Relaxed structures from a DFT study of As on Ge's site at the 90° Shockley partial in Ge (Fd-3m)

They can include metastable forms and reference structures, such as a clean host or a free molecule. Learned potentials proposed many of the starting structures, and made any amorphous part.

The defect in the dipole's cell (AsGe575, charge +1), relaxed in r2SCAN:
576
Lattice="19.6666 -19.7399 -0.006 21.9507 19.7399 -0.0039 0 0 16.0607" pbc="T T T"
Ge 24.107 -13.558 0.04
Ge 19.502 -12.734 0.039
Ge 26.373 -12.689 0.027
Ge 12.458 -10.275 0.038
Ge 19.466 -10.273 -0.006
Ge 14.798 -9.444 0
Ge 27.411 9.462 -0.004
Ge 29.752 10.29 0.033
Ge 15.837 12.7 0.033
Ge 22.71 12.748 0.039
Ge 18.103 13.569 0.042
Ge 25.022 13.569 0.049
Ge 21.939 -16.855 0.103
Ge 17.295 -16.016 0.094
Ge 17.19 -13.556 0.052
Ge 7.8 -6.944 0.055
Ge 10.131 -6.038 0.051
Ge 10.12 -3.515 0.072
Ge 33.169 -3.019 0.109
Ge 5.275 -2.868 0.117
Ge 36.937 2.875 0.118
Ge 9.039 3.029 0.116
Ge 32.069 3.537 0.079
Ge 4.541 3.729 0.102
Ge 32.082 6.057 0.055
Ge 34.414 6.961 0.057
Ge 18.005 16.022 0.101
Ge 24.919 16.03 0.096
Ge 20.274 16.866 0.105
Ge 39.629 -0.413 0.197
Ge 2.585 0.424 0.205
Ge 4.941 -0.408 0.27
Ge 37.273 0.418 0.269
Ge 9.486 0.652 0.55
Ge 32.718 -0.642 0.555
Ge 30.342 -0.66 1.491
Ge 11.862 0.668 1.491
Ge 16.446 -0.413 1.761
Ge 23.396 -0.405 1.821
Ge 18.806 0.416 1.823
Ge 25.756 0.424 1.76
Ge 29.776 -10.225 1.934
Ge 32.087 -7.09 1.929
Ge 25.228 -6.988 1.937
Ge 20.666 -6.161 1.94
Ge 27.529 -6.185 1.913
Ge 20.774 -3.699 1.897
Ge 27.586 -3.746 1.873
Ge 13.73 -3.626 1.898
Ge 29.899 -3.042 1.86
Ge 16.133 -2.862 1.89
Ge 23.107 -2.857 1.885
Ge 19.098 2.868 1.885
Ge 26.071 2.873 1.887
Ge 12.307 3.049 1.862
Ge 28.472 3.642 1.898
Ge 21.431 3.711 1.896
Ge 14.62 3.756 1.875
Ge 14.678 6.195 1.917
Ge 21.54 6.173 1.939
Ge 16.978 6.999 1.94
Ge 10.121 7.101 1.935
Ge 12.432 10.235 1.939
Ge 22.958 -12.73 2.041
Ge 15.974 -10.267 2.012
Ge 22.919 -10.275 1.993
Ge 18.304 -9.451 1.996
Ge 11.289 -9.417 2.046
Ge 25.209 -9.433 1.979
Ge 18.336 -6.986 1.952
Ge 11.305 -6.907 2.046
Ge 34.358 -6.245 2.039
Ge 13.664 -6.111 1.959
Ge 28.543 6.127 1.956
Ge 7.85 6.257 2.047
Ge 30.901 6.926 2.045
Ge 23.869 7.001 1.95
Ge 16.999 9.444 1.983
Ge 30.921 9.436 2.042
Ge 23.905 9.466 1.995
Ge 19.289 10.287 1.994
Ge 26.234 10.284 2.009
Ge 19.252 12.742 2.043
Ge 18.481 -16.848 2.113
Ge 20.773 -16.017 2.101
Ge 13.676 -13.581 2.072
Ge 20.665 -13.56 2.053
Ge 16.001 -12.74 2.053
Ge 6.587 -6.145 2.069
Ge 34.299 -3.813 2.105
Ge 6.507 -3.669 2.11
Ge 36.522 -2.886 2.113
Ge 8.826 -2.767 2.12
Ge 33.39 2.775 2.119
Ge 5.687 2.896 2.121
Ge 35.705 3.685 2.107
Ge 7.909 3.825 2.112
Ge 26.212 12.757 2.05
Ge 21.545 13.572 2.053
Ge 21.438 16.029 2.104
Ge 23.729 16.859 2.112
Ge 1.472 -0.418 2.205
Ge 40.74 0.429 2.199
Ge 36.162 -0.435 2.299
Ge 6.049 0.445 2.302
Ge 8.43 -0.324 2.487
Ge 33.783 0.334 2.486
Ge 12.928 -0.31 3.573
Ge 29.274 0.32 3.57
Ge 26.876 -0.417 3.741
Ge 15.327 0.427 3.744
Ge 19.925 -0.418 3.837
Ge 22.277 0.429 3.835
Ge 28.629 -9.444 3.943
Ge 28.63 -7.025 3.925
Ge 30.946 -6.324 3.925
Ge 24.116 -6.146 3.94
Ge 30.951 -3.922 3.892
Ge 17.282 -3.696 3.904
Ge 24.218 -3.688 3.896
Ge 19.642 -2.872 3.9
Ge 26.536 -2.863 3.871
Ge 12.559 -2.759 3.897
Ge 29.647 2.769 3.892
Ge 15.67 2.873 3.873
Ge 22.563 2.883 3.899
Ge 17.988 3.698 3.897
Ge 24.922 3.711 3.9
Ge 11.257 3.933 3.895
Ge 18.09 6.157 3.941
Ge 11.262 6.334 3.93
Ge 13.577 7.036 3.929
Ge 13.578 9.455 3.948
Ge 26.372 -12.689 4.042
Ge 19.465 -10.272 4.009
Ge 26.34 -10.255 3.991
Ge 14.797 -9.444 4.015
Ge 21.776 -9.445 3.995
Ge 14.826 -6.96 3.971
Ge 21.806 -6.985 3.952
Ge 17.18 -6.162 3.954
Ge 25.026 6.176 3.951
Ge 20.4 6.997 3.952
Ge 27.378 6.978 3.966
Ge 20.432 9.458 3.997
Ge 27.412 9.462 4.011
Ge 15.868 10.267 3.995
Ge 22.743 10.286 4.008
Ge 29.751 10.295 4.047
Ge 15.836 12.701 4.047
Ge 21.936 -16.855 4.118
Ge 17.292 -16.016 4.111
Ge 17.189 -13.556 4.066
Ge 24.106 -13.558 4.055
Ge 19.5 -12.734 4.054
Ge 12.458 -10.276 4.051
Ge 7.8 -6.942 4.071
Ge 10.131 -6.038 4.066
Ge 10.12 -3.515 4.088
Ge 33.169 -3.018 4.126
Ge 5.275 -2.869 4.132
Ge 36.937 2.878 4.127
Ge 9.039 3.029 4.131
Ge 32.085 3.531 4.084
Ge 4.539 3.729 4.117
Ge 32.08 6.053 4.061
Ge 34.41 6.96 4.066
Ge 22.71 12.748 4.054
Ge 18.103 13.569 4.057
Ge 25.022 13.569 4.064
Ge 18.004 16.021 4.115
Ge 24.919 16.03 4.111
Ge 20.273 16.866 4.12
Ge 39.628 -0.413 4.213
Ge 2.584 0.424 4.22
Ge 4.939 -0.409 4.285
Ge 37.273 0.419 4.282
Ge 32.721 -0.64 4.562
Ge 9.486 0.651 4.564
Ge 30.344 -0.659 5.499
Ge 11.862 0.668 5.506
Ge 16.446 -0.413 5.777
Ge 23.396 -0.405 5.836
Ge 18.807 0.416 5.838
Ge 25.756 0.424 5.772
Ge 29.776 -10.225 5.949
Ge 32.088 -7.09 5.944
Ge 27.529 -6.185 5.928
Ge 20.774 -3.699 5.912
Ge 27.587 -3.745 5.887
Ge 13.73 -3.626 5.913
Ge 29.899 -3.04 5.874
Ge 16.133 -2.862 5.905
Ge 23.107 -2.857 5.9
Ge 19.098 2.868 5.901
Ge 26.071 2.873 5.9
Ge 12.307 3.05 5.877
Ge 28.472 3.643 5.901
Ge 21.431 3.711 5.91
Ge 14.62 3.756 5.89
Ge 14.678 6.195 5.932
Ge 10.121 7.101 5.95
Ge 15.974 -10.267 6.026
Ge 22.919 -10.275 6.008
Ge 18.304 -9.451 6.011
Ge 25.209 -9.433 5.994
Ge 18.336 -6.986 5.966
Ge 25.229 -6.988 5.952
Ge 20.666 -6.161 5.955
Ge 13.664 -6.111 5.974
Ge 28.542 6.127 5.967
Ge 21.54 6.173 5.955
Ge 30.9 6.927 6.049
Ge 16.978 6.999 5.954
Ge 23.869 7.001 5.964
Ge 16.999 9.445 5.997
Ge 23.905 9.466 6.01
Ge 12.432 10.236 5.954
Ge 19.289 10.287 6.009
Ge 26.234 10.284 6.023
Ge 18.479 -16.847 6.128
Ge 20.771 -16.017 6.118
Ge 13.675 -13.581 6.081
Ge 20.665 -13.56 6.067
Ge 16 -12.74 6.066
Ge 22.958 -12.73 6.056
Ge 11.289 -9.417 6.058
Ge 11.305 -6.907 6.061
Ge 34.358 -6.246 6.055
Ge 6.587 -6.145 6.085
Ge 34.3 -3.814 6.12
Ge 6.508 -3.669 6.126
Ge 36.522 -2.886 6.128
Ge 8.826 -2.767 6.135
Ge 33.388 2.776 6.134
Ge 5.688 2.896 6.135
Ge 35.703 3.684 6.118
Ge 7.91 3.825 6.126
Ge 7.85 6.257 6.061
Ge 30.921 9.437 6.055
Ge 19.252 12.743 6.058
Ge 26.211 12.757 6.065
Ge 21.545 13.573 6.068
Ge 21.438 16.029 6.119
Ge 23.728 16.859 6.127
Ge 1.471 -0.417 6.222
Ge 40.74 0.429 6.214
Ge 36.163 -0.435 6.312
Ge 6.049 0.445 6.316
Ge 8.43 -0.324 6.501
Ge 33.783 0.334 6.497
Ge 12.928 -0.31 7.588
Ge 29.272 0.316 7.579
Ge 26.874 -0.418 7.753
Ge 15.326 0.427 7.759
Ge 22.278 0.43 7.85
Ge 28.631 -7.025 7.94
Ge 30.947 -6.323 7.94
Ge 30.951 -3.921 7.905
Ge 17.282 -3.696 7.919
Ge 24.217 -3.688 7.911
Ge 19.642 -2.872 7.915
Ge 26.536 -2.863 7.886
Ge 12.559 -2.76 7.912
Ge 19.925 -0.418 7.852
Ge 29.641 2.765 7.896
Ge 15.669 2.872 7.889
Ge 22.562 2.884 7.915
Ge 17.987 3.699 7.912
Ge 24.922 3.711 7.912
Ge 11.258 3.933 7.91
Ge 11.262 6.334 7.945
Ge 13.577 7.036 7.944
Ge 19.466 -10.273 8.023
Ge 26.34 -10.255 8.006
Ge 14.798 -9.444 8.029
Ge 21.777 -9.445 8.01
Ge 28.63 -9.444 7.958
Ge 14.826 -6.96 7.986
Ge 21.806 -6.985 7.968
Ge 17.18 -6.162 7.969
Ge 24.116 -6.147 7.955
Ge 18.09 6.157 7.956
Ge 25.024 6.177 7.966
Ge 20.4 6.997 7.967
Ge 27.376 6.98 7.975
Ge 13.579 9.455 7.963
Ge 20.432 9.458 8.011
Ge 27.411 9.463 8.026
Ge 15.868 10.266 8.01
Ge 22.742 10.286 8.023
Ge 21.939 -16.855 8.132
Ge 17.289 -16.017 8.129
Ge 17.19 -13.556 8.078
Ge 24.107 -13.558 8.07
Ge 19.502 -12.734 8.068
Ge 26.373 -12.688 8.057
Ge 12.458 -10.274 8.064
Ge 7.8 -6.943 8.088
Ge 10.131 -6.038 8.081
Ge 10.12 -3.515 8.103
Ge 33.171 -3.018 8.141
Ge 5.275 -2.868 8.147
Ge 36.93 2.877 8.14
Ge 9.039 3.03 8.146
Ge 32.07 3.54 8.091
Ge 4.541 3.729 8.132
Ge 32.081 6.06 8.065
Ge 34.413 6.962 8.076
Ge 29.751 10.291 8.061
Ge 15.837 12.7 8.062
Ge 22.71 12.748 8.069
Ge 18.103 13.57 8.073
Ge 25.022 13.569 8.079
Ge 18.003 16.023 8.13
Ge 24.919 16.03 8.126
Ge 20.273 16.866 8.136
Ge 39.628 -0.413 8.229
Ge 2.586 0.424 8.235
Ge 4.941 -0.408 8.3
Ge 37.271 0.419 8.295
Ge 32.723 -0.638 8.574
Ge 9.486 0.652 8.579
Ge 30.347 -0.664 9.504
Ge 11.862 0.668 9.521
Ge 16.445 -0.413 9.792
Ge 25.757 0.424 9.786
Ge 27.53 -6.185 9.944
Ge 20.774 -3.699 9.927
Ge 27.587 -3.745 9.902
Ge 13.729 -3.626 9.928
Ge 29.901 -3.043 9.889
Ge 16.132 -2.862 9.921
Ge 23.107 -2.857 9.915
Ge 23.395 -0.405 9.852
Ge 18.806 0.415 9.853
Ge 19.097 2.868 9.916
Ge 26.064 2.872 9.919
Ge 12.306 3.05 9.892
Ge 21.429 3.712 9.926
Ge 28.467 3.654 9.896
Ge 14.619 3.756 9.905
Ge 14.678 6.195 9.947
Ge 15.975 -10.266 10.041
Ge 22.919 -10.274 10.023
Ge 29.776 -10.225 9.964
Ge 18.305 -9.451 10.026
Ge 25.21 -9.433 10.01
Ge 32.088 -7.09 9.959
Ge 18.336 -6.986 9.982
Ge 25.229 -6.988 9.967
Ge 20.666 -6.161 9.97
Ge 13.664 -6.112 9.989
Ge 28.533 6.135 9.982
Ge 21.539 6.173 9.97
Ge 30.893 6.922 10.049
Ge 16.978 6.999 9.97
Ge 23.868 7.002 9.979
Ge 10.121 7.101 9.965
Ge 16.999 9.444 10.013
Ge 23.904 9.467 10.025
Ge 12.433 10.235 9.969
Ge 19.289 10.287 10.024
Ge 26.233 10.285 10.038
Ge 18.486 -16.848 10.14
Ge 20.776 -16.016 10.131
Ge 13.682 -13.575 10.09
Ge 20.667 -13.56 10.082
Ge 16.008 -12.738 10.081
Ge 22.959 -12.73 10.071
Ge 11.291 -9.417 10.072
Ge 11.304 -6.906 10.076
Ge 34.359 -6.248 10.07
Ge 6.586 -6.144 10.1
Ge 34.301 -3.815 10.135
Ge 6.507 -3.668 10.14
Ge 36.521 -2.885 10.144
Ge 33.395 2.769 10.123
Ge 35.716 3.693 10.145
Ge 7.91 3.826 10.141
Ge 7.851 6.257 10.076
Ge 30.922 9.438 10.075
Ge 19.253 12.742 10.073
Ge 26.211 12.757 10.081
Ge 21.545 13.572 10.083
Ge 21.439 16.029 10.134
Ge 23.729 16.858 10.142
Ge 8.826 -2.766 10.15
Ge 1.474 -0.418 10.236
Ge 40.743 0.429 10.228
Ge 5.688 2.896 10.15
Ge 36.163 -0.431 10.329
Ge 6.05 0.445 10.332
Ge 8.43 -0.324 10.517
Ge 33.772 0.321 10.527
Ge 12.927 -0.31 11.603
Ge 29.285 0.298 11.592
Ge 26.87 -0.415 11.771
Ge 15.326 0.427 11.774
Ge 30.951 -3.923 11.922
Ge 17.281 -3.697 11.934
Ge 24.217 -3.687 11.926
Ge 19.641 -2.873 11.931
Ge 26.537 -2.864 11.902
Ge 12.559 -2.76 11.928
Ge 19.924 -0.418 11.867
Ge 22.277 0.429 11.866
Ge 29.577 2.759 11.918
Ge 15.668 2.872 11.904
Ge 22.56 2.883 11.929
Ge 17.987 3.698 11.927
Ge 24.919 3.713 11.931
Ge 11.257 3.933 11.925
Ge 19.466 -10.271 12.039
Ge 26.34 -10.255 12.022
Ge 14.799 -9.447 12.045
Ge 21.778 -9.445 12.026
Ge 28.63 -9.444 11.974
Ge 14.824 -6.961 12.002
Ge 21.806 -6.984 11.983
Ge 28.631 -7.025 11.956
Ge 30.947 -6.325 11.955
Ge 17.18 -6.164 11.984
Ge 24.117 -6.147 11.97
Ge 18.09 6.157 11.972
Ge 25.022 6.178 11.982
Ge 11.262 6.334 11.96
Ge 13.577 7.036 11.959
Ge 20.399 6.997 11.982
Ge 27.374 6.98 11.997
Ge 13.579 9.454 11.979
Ge 20.432 9.458 12.027
Ge 27.41 9.464 12.042
Ge 15.869 10.265 12.025
Ge 22.742 10.286 12.039
Ge 21.939 -16.855 12.148
Ge 17.303 -16.014 12.14
Ge 17.192 -13.554 12.096
Ge 24.107 -13.557 12.085
Ge 19.504 -12.733 12.084
Ge 26.373 -12.689 12.073
Ge 12.454 -10.273 12.081
Ge 7.799 -6.941 12.102
Ge 10.131 -6.038 12.096
Ge 10.12 -3.515 12.118
As 32.084 3.537 12.121
Ge 4.542 3.73 12.147
Ge 32.083 6.103 12.085
Ge 34.437 6.957 12.096
Ge 29.75 10.294 12.078
Ge 15.837 12.699 12.078
Ge 22.71 12.748 12.085
Ge 18.104 13.569 12.087
Ge 25.022 13.569 12.094
Ge 18.005 16.022 12.145
Ge 24.92 16.03 12.141
Ge 33.171 -3.024 12.156
Ge 5.275 -2.868 12.162
Ge 39.632 -0.414 12.243
Ge 36.951 2.875 12.153
Ge 9.039 3.03 12.161
Ge 20.274 16.865 12.151
Ge 4.941 -0.408 12.316
Ge 2.586 0.424 12.25
Ge 37.277 0.416 12.311
Ge 32.712 -0.649 12.599
Ge 9.486 0.652 12.595
Ge 30.34 -0.663 13.539
Ge 11.862 0.668 13.536
Ge 16.445 -0.413 13.807
Ge 25.757 0.423 13.806
Ge 20.774 -3.699 13.942
Ge 27.585 -3.747 13.919
Ge 13.729 -3.626 13.943
Ge 29.899 -3.045 13.905
Ge 16.132 -2.862 13.936
Ge 23.107 -2.858 13.93
Ge 23.394 -0.405 13.866
Ge 18.805 0.415 13.869
Ge 19.097 2.867 13.931
Ge 26.067 2.871 13.929
Ge 12.306 3.05 13.908
Ge 21.429 3.712 13.942
Ge 14.619 3.756 13.92
Ge 22.919 -10.274 14.039
Ge 29.776 -10.225 13.979
Ge 18.305 -9.451 14.042
Ge 25.21 -9.433 14.025
Ge 32.088 -7.091 13.975
Ge 18.336 -6.986 13.997
Ge 25.229 -6.988 13.983
Ge 20.666 -6.161 13.985
Ge 27.529 -6.186 13.959
Ge 13.664 -6.112 14.005
Ge 28.472 3.652 13.961
Ge 28.535 6.134 14.001
Ge 14.678 6.195 13.962
Ge 21.539 6.173 13.985
Ge 16.978 6.999 13.985
Ge 23.868 7.002 13.996
Ge 10.121 7.101 13.98
Ge 16.999 9.444 14.028
Ge 23.904 9.466 14.041
Ge 12.433 10.235 13.984
Ge 19.289 10.287 14.04
Ge 20.776 -16.016 14.147
Ge 13.681 -13.574 14.123
Ge 20.667 -13.56 14.098
Ge 16.008 -12.737 14.098
Ge 22.959 -12.73 14.086
Ge 15.975 -10.266 14.058
Ge 11.291 -9.418 14.092
Ge 11.304 -6.907 14.091
Ge 34.359 -6.248 14.085
Ge 6.586 -6.144 14.115
Ge 35.733 3.695 14.141
Ge 7.85 6.257 14.092
Ge 30.895 6.917 14.103
Ge 30.923 9.435 14.082
Ge 26.233 10.284 14.055
Ge 19.252 12.742 14.089
Ge 26.211 12.757 14.096
Ge 21.545 13.572 14.099
Ge 21.439 16.029 14.15
Ge 18.487 -16.848 14.158
Ge 34.302 -3.816 14.152
Ge 6.507 -3.668 14.156
Ge 36.524 -2.888 14.158
Ge 8.826 -2.767 14.166
Ge 40.743 0.429 14.244
Ge 33.422 2.771 14.212
Ge 5.688 2.896 14.166
Ge 7.91 3.826 14.157
Ge 23.729 16.858 14.157
Ge 1.474 -0.418 14.251
Ge 36.171 -0.436 14.342
Ge 6.05 0.445 14.347
Ge 8.43 -0.324 14.532
Ge 33.783 0.317 14.532
Ge 12.927 -0.31 15.619
Ge 29.273 0.314 15.619
Ge 26.873 -0.419 15.789
Ge 15.326 0.426 15.79
Ge 30.95 -3.923 15.938
Ge 17.282 -3.696 15.95
Ge 24.217 -3.688 15.942
Ge 19.642 -2.872 15.946
Ge 26.535 -2.865 15.918
Ge 12.559 -2.76 15.943
Ge 19.925 -0.418 15.882
Ge 22.278 0.429 15.881
Ge 29.64 2.762 15.947
Ge 15.669 2.872 15.919
Ge 22.563 2.884 15.943
Ge 17.987 3.698 15.943
Ge 24.924 3.711 15.948
Ge 11.258 3.933 15.941
Ge 26.34 -10.255 16.037
Ge 21.777 -9.445 16.041
Ge 28.63 -9.444 15.989
Ge 14.826 -6.96 16.017
Ge 21.806 -6.985 15.998
Ge 28.631 -7.026 15.971
Ge 30.946 -6.325 15.97
Ge 17.18 -6.162 16
Ge 24.116 -6.147 15.985
Ge 18.09 6.157 15.987
Ge 25.025 6.177 15.997
Ge 11.262 6.334 15.976
Ge 13.577 7.036 15.974
Ge 20.4 6.997 15.998
Ge 27.377 6.979 16.018
Ge 13.579 9.455 15.994
Ge 20.432 9.458 16.042
Ge 15.868 10.266 16.041
Ge 22.742 10.286 16.054
